DFT results

Q: What does r²SCAN give for La2BaO4 (Pnma)?
A: The ΔEf is -3.43 eV per atom.